Simulation summary

Within DFT-PBEsol, Ga$_{2}$Al$_{2}$Te$_{3}$Se$_{3}$ (P1) is found to have a GaAlTe$_{3}$–GaAlSe$_{3}$ mixing energy (Cc endmembers as reference) of 24.07 meV per atom.
Within HSEsol, a (100)-oriented surface of SrCu$_{2}$AsSb (P4/nmm) (4.4-Å-thick slab) (remark: doubtful: it includes the strain energy of another functional's geometry) is found to have a specific surface energy of 0.75 J/m².
The neutral sulfur vacancy (site 5 of 5) in TaW$_{3}$S$_{5}$Se$_{3}$ (Cm) (24-atom host supercell, chemical potentials taken from the elemental phases) was studied in MS-PBEl (remark: doubtful: it includes the strain energy of another functional's geometry), where its E$_{f}$ equals 3.10 eV.
Ni substituting for Pt in La2PtAuZn4 (Amm2) (1 in 4) was studied in hybrid DFT (HSE06), where its energy of substitution equals 1.70 eV.
AlBN$_{2}$ (P3m1) was studied in DFT-PBEsol, where its direction-averaged optical dielectric constant equals 4.936, its direction-averaged n(0) equals 2.222 and its extraordinary minus ordinary refractive index equals 0.003.
A (010)-oriented surface of Ba$_{3}$In$_{2}$Bi$_{4}$ (C2/m) (9.8-Å-thick slab) was studied in DFT-PBEsol, where its specific surface energy equals 0.55 J/m².
Within SG4, a neutral Se-on-Zn antisite (site 1 of 5) in Cd2Zn5S6Se (R3m) (42-atom cell, from the pure elements) is found to have an E$_{f}$ of 3.19 eV.
Within AM05, Y$_{3}$IrCuNiAl$_{3}$ (P$\bar{6}$) is found to have a DOS within ~0.4 eV of E$_{F}$ of 0.770 states/eV per atom and an Y$_{3}$IrNi$_{2}$Al$_{3}$–Y$_{3}$IrCu$_{2}$Al$_{3}$ mixing energy (P$\bar{6}$2m endmembers as reference) of -3.359 meV per atom.
Within PBEsol+DMFT, the neutral aluminum self-interstitial in TlMnAlF$_{6}$ (P312) (27-site supercell) is found to have a maximum long-time d-shell magnetic moment in the paramagnetic phase of 4.910 μ_B and a highest instantaneous on-site magnetic moment of the d electrons of 4.919 μ_B.
Bi substituting for Pb in Tl2Pb2Se3 (P-1) (1 in 8) was studied in rMS-RPBEl (remark: doubtful: it includes the strain energy of another functional's geometry), where its energy of substitution equals 0.85 eV.
A (010)-oriented surface of Ba$_{2}$Cu$_{2}$BiS$_{5}$ (C2/m) (6.0-Å-thick slab) was studied in hybrid DFT (HSE06), where its work function equals 4.33 eV.
Within PET-OMat-S+D3(BJ) (machine-learned potential), Ti substituting for Zr (next to 1 S and 5 Se) in Hf2Zr2S3Se5 (Pm) (1 in 4) is found to have an energy of substitution of 0.85 eV.